Crystal  Symmetry  Case  Theory  Remark  Result
hexagonal La2O3  P-3m1  Ge on La's site next to Ge on La's site, charge -1, spin 1/2, about C1 symmetry, nucleus: La with 7 O at 2.33 to 2.88 Å, 3.81 Å from the atom with the most spin  HSE06 hybrid DFT  this charge is never the stable one  net unpaired spin inside the atomic Voronoi polyhedron 0.008 electrons; PAW-sphere s spin population of the atom 0.001 electrons; p-orbital spin population in the atom's PAW sphere 0.001 electrons; atomic d spin population ρd (PAW sphere) 0.004 electrons; f-projected spin magnetization within the atom's PAW sphere 0.001 electrons
Y-doped tetragonal (P42/nmc) HfO2 with Y on 12.5% of cation sites and compensating vacancies on 3.12% of O sites  -  polar-phase (001) in-plane lattice, ε∥ = 0%, this phase in its lowest-energy epitaxial orientation, single quasirandom Hf28Y4O62 supercell  DFT (PBEsol)  the same calculation in r2SCAN+rVV10 missed its lab check; the tetragonal cell is distorted, and is tetragonal only on average  total energy relative to the ferroelectric orthorhombic (Pca2_1) film 7.7 meV per formula unit
gaseous Hf(iPr)(NMe2)3⁻  -  doublet, anion of: tris(dimethylamido)(isopropyl)hafnium  ωB97X-D3(BJ)  the ion is at best metastable  E_ZPE 9.059 eV
reaction Ni(iPr-dad)2* → Ni(CH3CH(CH3)NCHCHNC(CH3)CH3)(iPr-dad)* + H* on Al/Ni-terminated NiAl(110) precovered with 21.9 Ni per nm²  -  1.64 nm² cell, iPr-dad: 1,4-diisopropyl-1,4-diazabutadiene  RPBE//rev-vdW-DF2  it binds differently on the clean surface  transition-state destabilisation relative to the clean surface, both energies referenced to the gas (positive = less stable) 0.26 eV
gas-phase ligand exchange Ni(CH2CHCH2)Cp + Ga(CH3)3 → Ni(CH3)Cp + Ga(CH2CHCH2)(CH3)2  -  -  collision-limit rate theory on ωB97M-V//ωB97X-D3(BJ)  not checked against measurements; no saddle was found, and the real rate may be far lower; part of the path wasn't followed, so the barrier may be higher; one step's saddle wasn't found in DFT; needs a change of spin, so may be far slower  log10 of an upper bound on the reaction probability per collision (100 °C, singlet path, high-pressure limit) -12.1; log10 of an upper bound on the reaction probability per collision (200 °C, singlet path, high-pressure limit) -9.0; log10 of an upper bound on the reaction probability per collision (300 °C, singlet path, high-pressure limit) -7.0; log10 of an upper bound on the reaction probability per collision (400 °C, singlet path, high-pressure limit) -5.6
quartz (SiO2)  P3221, #154  Hf–Li complex (Hf_{Si}–Li_{i}), charge +1, atom: Hf with 4 O at 1.90 to 1.97 Å, part of the defect  PBEsol ΔSCF on r²SCAN geometries  such values missed their lab check, which had only other elements; the frozen core may make Hf's shifts 10 to 20% too large  Hf 4f BE shift referenced to the hafnium-on-silicon defect with charge 0 1.26 eV
interstitial H near the interface of nitrided SiO2 on Si(110)  -  9.4 Å into the Si from interface 1, bonded to 2 Si at charge +1, bonded to 1 Si at charge -1, Fermi level at the VBM of Si, against H2 molecules  HISS  one site in one model; not checked against measurements  defect formation energy in charge state +1 0.64 eV; defect formation energy in charge state 0 1.82 eV
substrate-free Hf0.5Zr0.5O2 film with a thickness of 10 cation layers, cut parallel to the (111) plane of the polar Pca21 crystal  -  P along c, Hf and Zr ordered on alternate planes, F⁻ adsorption on the positive side and F-for-O substitution on the negative side, 1 of each per 45 Å²  r²SCAN+rVV10  not checked against measurements  cation interlayer distance d_1,2, counted from the positive polar face 2.954 angstrom; cation interlayer distance d_2,3, counted from the positive polar face 2.943 angstrom; cation interlayer distance d_3,4, counted from the positive polar face 2.946 angstrom; cation interlayer distance d_4,5, counted from the positive polar face 2.947 angstrom; cation interlayer distance d_5,6, counted from the positive polar face 2.947 angstrom; cation interlayer distance d_6,7, counted from the positive polar face 2.948 angstrom
NH2/NH-terminated β-Si3N4(0001) (6.0 NH2 nm⁻², 6.0 NH nm⁻²)  -  band of the Si-N stretch of NH2 bonded to Hf and Si (one mode per cell) at the reacting site after the step N-H* + Hf(NEtMe)4 → N-Hf(NEtMe)3* + HNEtMe, 1.5 nm² per periodic cell  rev-vdW-DF2  the product may have lower forms  ⟨d⟩ of the stretching bonds 1.770 angstrom
pristine Ge(100) in the p(2×2) asymmetric-dimer structure  -  gain peak (mostly the C-H stretch of CH3 bonded to N; the lower in wavenumber of 2 such) in the infrared difference spectrum (after less before, reacting groups only, field normal to the surface, 20 cm-1 line width) of the step Hf(NMe2)4 → Hf(NMe2)3* + NMe2*, 1.3 nm² per periodic cell  r²SCAN+rVV10  the product may have lower forms  harmonic frequency 2851 cm⁻¹
amorphous In-Ga-Zn oxide (In:Ga:Zn = 1:4:1)  -  Ga atom (bonded to 4 O; 3.47 Å from the defect) at an O vacancy (charge +2; the missing O was bonded to 3 Ga; nearest metals Ga at 2.4 Å, Ga at 2.7 Å, Ga at 2.9 Å, Ga at 3.3 Å and Ga at 3.5 Å)  HSE06 on r²SCAN geometries  such values missed their lab check; a learned potential made the glass  C_Q (e²qQ/h) of ⁷¹Ga 13.6 MHz
hydroxyl-terminated α-Al2O3(0001) at a bridging OH coverage of 15.3 nm⁻²  -  O atom (bonded to C and Nb; accepting 2 H bonds from O; one of 5 alike) of intact adsorbed Nb(OEt)5, adsorbed at an areal density of 0.73/nm²  PBEsol ΔSCF on r²SCAN+rVV10 geometries  its lab check passed, but had no case like this  O 1s core-level binding energy (CLBE, from the surface's pre-adsorption vacuum level, aligned to one measured peak) 535.77 eV; O 1s core-level shift with respect to the substrate line 1.43 eV